{"compound": "KYP2Se6", "space_group": "P212121, #19", "method": "r²SCAN+rVV10 shifted to the HSE06 gap", "direct optical absorption onset E_onset at 1 μm⁻¹ [eV]": 3.06, "computed offset of the absorption onset above the band gap [eV]": 0.25, "direct optical absorption onset E_onset at 10 μm⁻¹ [eV]": 3.22, "direct-transition absorption coefficient α(589 nm) [per μm]": 0.00, "ideal solar cell efficiency η (thickness L = 0.5 μm, direct absorption) [%]": 3.9}
{"compound": "BiBrCl4", "space_group": "C2/c", "method": "r²SCAN shifted to the HSE06 gap with spin–orbit coupling", "direct optical absorption onset E_onset at 1 μm⁻¹ [eV]": 3.39, "computed offset of the absorption onset above the band gap [eV]": 0.27, "direct optical absorption onset E_onset at 10 μm⁻¹ [eV]": 3.79, "direct-transition absorption coefficient α(589 nm) [per μm]": 0.00, "ideal solar cell efficiency η (thickness L = 0.5 μm, direct absorption) [%]": 2.0}
{"compound": "La2Zr2O5Se2", "space_group": "I4/mmm, #139", "method": "r²SCAN shifted to the HSE06 gap", "direct optical absorption onset E_onset at 1 μm⁻¹ [eV]": 3.25, "computed offset of the absorption onset above the band gap [eV]": 0.48, "direct optical absorption onset E_onset at 10 μm⁻¹ [eV]": 4.16, "direct-transition absorption coefficient α(589 nm) [per μm]": 0.00, "ideal solar cell efficiency η (thickness L = 0.5 μm, direct absorption) [%]": 2.9}
{"compound": "C10H5Cl4NS2", "space_group": "P21, #4", "method": "r²SCAN+rVV10 shifted to the HSE06 gap", "direct optical absorption onset E_onset at 1 μm⁻¹ [eV]": 3.64, "computed offset of the absorption onset above the band gap [eV]": 0.11, "direct optical absorption onset E_onset at 10 μm⁻¹ [eV]": 3.69, "direct-transition absorption coefficient α(589 nm) [per μm]": 0.00, "ideal solar cell efficiency η (thickness L = 0.5 μm, direct absorption) [%]": 0.7}
{"compound": "BaPb4Cl10", "space_group": "R-3m, #166", "method": "r²SCAN+rVV10 shifted to the HSE06 gap", "direct optical absorption onset E_onset at 1 μm⁻¹ [eV]": 5.03, "computed offset of the absorption onset above the band gap [eV]": 0.43, "direct optical absorption onset E_onset at 10 μm⁻¹ [eV]": 5.20, "direct-transition absorption coefficient α(589 nm) [per μm]": 0.00, "ideal solar cell efficiency η (thickness L = 0.5 μm, direct absorption) [%]": 0.0}
{"compound": "TiP4O12", "space_group": "Pbcn, #60", "method": "r²SCAN shifted to the HSE06 gap", "direct optical absorption onset E_onset at 1 μm⁻¹ [eV]": 4.64, "computed offset of the absorption onset above the band gap [eV]": 0.02, "direct optical absorption onset E_onset at 10 μm⁻¹ [eV]": 4.70, "direct-transition absorption coefficient α(589 nm) [per μm]": 0.00, "ideal solar cell efficiency η (thickness L = 0.5 μm, direct absorption) [%]": 0.0}
{"compound": "Cs2KCd2Br7", "space_group": "I4/mmm", "method": "r²SCAN+rVV10 shifted to the HSE06 gap", "direct optical absorption onset E_onset at 1 μm⁻¹ [eV]": 3.17, "computed offset of the absorption onset above the band gap [eV]": 0.47, "direct optical absorption onset E_onset at 10 μm⁻¹ [eV]": 4.93, "direct-transition absorption coefficient α(589 nm) [per μm]": 0.00, "ideal solar cell efficiency η (thickness L = 0.5 μm, direct absorption) [%]": 2.4}
{"compound": "HgUO4", "space_group": "Cmmm", "method": "r²SCAN+rVV10 shifted to the HSE06 gap", "direct optical absorption onset E_onset at 1 μm⁻¹ [eV]": 3.82, "computed offset of the absorption onset above the band gap [eV]": 0.39, "direct optical absorption onset E_onset at 10 μm⁻¹ [eV]": 4.10, "direct-transition absorption coefficient α(589 nm) [per μm]": 0.00, "ideal solar cell efficiency η (thickness L = 0.5 μm, direct absorption) [%]": 0.3}
{"compound": "ordered Mg0.8Cd0.2S", "space_group": "I-4m2, #119", "method": "r²SCAN shifted to the HSE06 gap", "direct optical absorption onset E_onset at 1 μm⁻¹ [eV]": 3.77, "computed offset of the absorption onset above the band gap [eV]": 0.03, "direct optical absorption onset E_onset at 10 μm⁻¹ [eV]": 4.61, "direct-transition absorption coefficient α(589 nm) [per μm]": 0.00, "ideal solar cell efficiency η (thickness L = 0.5 μm, direct absorption) [%]": 0.3}
{"compound": "LiYF4", "space_group": "I41/a", "method": "r²SCAN shifted to the HSE06 gap", "direct optical absorption onset E_onset at 1 μm⁻¹ [eV]": 10.36, "computed offset of the absorption onset above the band gap [eV]": 0.02, "direct optical absorption onset E_onset at 10 μm⁻¹ [eV]": 10.41, "direct-transition absorption coefficient α(589 nm) [per μm]": 0.00, "ideal solar cell efficiency η (thickness L = 0.5 μm, direct absorption) [%]": 0.0}
{"compound": "C7H9N3S", "space_group": "P21/c, #14", "method": "r²SCAN+rVV10 shifted to the HSE06 gap", "direct optical absorption onset E_onset at 1 μm⁻¹ [eV]": 4.41, "computed offset of the absorption onset above the band gap [eV]": 0.06, "direct optical absorption onset E_onset at 10 μm⁻¹ [eV]": 4.62, "direct-transition absorption coefficient α(589 nm) [per μm]": 0.00, "ideal solar cell efficiency η (thickness L = 0.5 μm, direct absorption) [%]": 0.0}
{"compound": "Rb2KYF6", "space_group": "P21/c, #14", "method": "r²SCAN shifted to the HSE06 gap", "direct optical absorption onset E_onset at 1 μm⁻¹ [eV]": 8.78, "computed offset of the absorption onset above the band gap [eV]": 0.15, "direct optical absorption onset E_onset at 10 μm⁻¹ [eV]": 9.60, "direct-transition absorption coefficient α(589 nm) [per μm]": 0.00, "ideal solar cell efficiency η (thickness L = 0.5 μm, direct absorption) [%]": 0.0}
{"compound": "K6Si2OS6", "space_group": "P21/c, #14", "method": "r²SCAN+rVV10 shifted to the HSE06 gap", "direct optical absorption onset E_onset at 1 μm⁻¹ [eV]": 4.68, "computed offset of the absorption onset above the band gap [eV]": 0.23, "direct optical absorption onset E_onset at 10 μm⁻¹ [eV]": 5.30, "direct-transition absorption coefficient α(589 nm) [per μm]": 0.00, "ideal solar cell efficiency η (thickness L = 0.5 μm, direct absorption) [%]": 0.0}
{"compound": "C10H11Br3N4NiO", "space_group": "P-1, #2", "method": "r²SCAN+rVV10 shifted to the HSE06 gap", "direct optical absorption onset E_onset at 1 μm⁻¹ [eV]": 4.07, "computed offset of the absorption onset above the band gap [eV]": 0.38, "direct optical absorption onset E_onset at 10 μm⁻¹ [eV]": 4.34, "direct-transition absorption coefficient α(589 nm) [per μm]": 0.00, "ideal solar cell efficiency η (thickness L = 0.5 μm, direct absorption) [%]": 0.1}
{"compound": "NaAg2PS4", "space_group": "I-42m, #121", "method": "r²SCAN shifted to the HSE06 gap", "direct optical absorption onset E_onset at 1 μm⁻¹ [eV]": 3.27, "computed offset of the absorption onset above the band gap [eV]": 0.54, "direct optical absorption onset E_onset at 10 μm⁻¹ [eV]": 3.75, "direct-transition absorption coefficient α(589 nm) [per μm]": 0.00, "ideal solar cell efficiency η (thickness L = 0.5 μm, direct absorption) [%]": 2.0}
{"compound": "Pb3UO6", "space_group": "Pnma, #62", "method": "r²SCAN shifted to the HSE06 gap", "direct optical absorption onset E_onset at 1 μm⁻¹ [eV]": 3.27, "computed offset of the absorption onset above the band gap [eV]": 0.43, "direct optical absorption onset E_onset at 10 μm⁻¹ [eV]": 3.99, "direct-transition absorption coefficient α(589 nm) [per μm]": 0.00, "ideal solar cell efficiency η (thickness L = 0.5 μm, direct absorption) [%]": 2.7}
{"compound": "KZn4Sb3O12", "space_group": "R3, #146", "method": "r²SCAN shifted to the HSE06 gap", "direct optical absorption onset E_onset at 1 μm⁻¹ [eV]": 3.93, "computed offset of the absorption onset above the band gap [eV]": 0.23, "direct optical absorption onset E_onset at 10 μm⁻¹ [eV]": 4.88, "direct-transition absorption coefficient α(589 nm) [per μm]": 0.00, "ideal solar cell efficiency η (thickness L = 0.5 μm, direct absorption) [%]": 0.1}
{"compound": "C18H14MnN8O4", "space_group": "P-1, #2", "method": "r²SCAN+rVV10 shifted to the HSE06 gap", "direct optical absorption onset E_onset at 1 μm⁻¹ [eV]": 3.99, "computed offset of the absorption onset above the band gap [eV]": 0.35, "direct optical absorption onset E_onset at 10 μm⁻¹ [eV]": 4.55, "direct-transition absorption coefficient α(589 nm) [per μm]": 0.00, "ideal solar cell efficiency η (thickness L = 0.5 μm, direct absorption) [%]": 0.1}
{"compound": "C12H16S2", "space_group": "Pc, #7", "method": "r²SCAN+rVV10 shifted to the HSE06 gap", "direct optical absorption onset E_onset at 1 μm⁻¹ [eV]": 4.81, "computed offset of the absorption onset above the band gap [eV]": 0.20, "direct optical absorption onset E_onset at 10 μm⁻¹ [eV]": 5.96, "direct-transition absorption coefficient α(589 nm) [per μm]": 0.00, "ideal solar cell efficiency η (thickness L = 0.5 μm, direct absorption) [%]": 0.0}
{"compound": "TlHoGeCl6", "space_group": "P312, #149", "method": "r²SCAN+rVV10 shifted to the HSE06 gap", "remark": "4f levels left out", "direct optical absorption onset E_onset at 1 μm⁻¹ [eV]": 4.79, "computed offset of the absorption onset above the band gap [eV]": 0.22, "direct optical absorption onset E_onset at 10 μm⁻¹ [eV]": 4.83, "direct-transition absorption coefficient α(589 nm) [per μm]": 0.00, "ideal solar cell efficiency η (thickness L = 0.5 μm, direct absorption) [%]": 0.0}
{"compound": "K2Sc(CO3)(PO4)", "space_group": "P21/m, #11", "method": "r²SCAN shifted to the HSE06 gap", "direct optical absorption onset E_onset at 1 μm⁻¹ [eV]": 6.58, "computed offset of the absorption onset above the band gap [eV]": 0.05, "direct optical absorption onset E_onset at 10 μm⁻¹ [eV]": 7.14, "direct-transition absorption coefficient α(589 nm) [per μm]": 0.00, "ideal solar cell efficiency η (thickness L = 0.5 μm, direct absorption) [%]": 0.0}
{"compound": "Cs2KPaS4", "space_group": "P2/m, #10", "method": "r²SCAN+rVV10 shifted to the HSE06 gap", "direct optical absorption onset E_onset at 1 μm⁻¹ [eV]": 3.05, "computed offset of the absorption onset above the band gap [eV]": 0.32, "direct optical absorption onset E_onset at 10 μm⁻¹ [eV]": 3.41, "direct-transition absorption coefficient α(589 nm) [per μm]": 0.00, "ideal solar cell efficiency η (thickness L = 0.5 μm, direct absorption) [%]": 3.7}
{"compound": "C12H8FN3", "space_group": "P-1", "method": "r²SCAN+rVV10 shifted to the HSE06 gap", "direct optical absorption onset E_onset at 1 μm⁻¹ [eV]": 3.26, "computed offset of the absorption onset above the band gap [eV]": 0.03, "direct optical absorption onset E_onset at 10 μm⁻¹ [eV]": 3.50, "direct-transition absorption coefficient α(589 nm) [per μm]": 0.00, "ideal solar cell efficiency η (thickness L = 0.5 μm, direct absorption) [%]": 2.4}
{"compound": "Ra3SiO5", "space_group": "I4/mcm, #140", "method": "r²SCAN shifted to the HSE06 gap", "direct optical absorption onset E_onset at 1 μm⁻¹ [eV]": 5.18, "computed offset of the absorption onset above the band gap [eV]": 0.59, "direct optical absorption onset E_onset at 10 μm⁻¹ [eV]": 6.50, "direct-transition absorption coefficient α(589 nm) [per μm]": 0.00, "ideal solar cell efficiency η (thickness L = 0.5 μm, direct absorption) [%]": 0.0}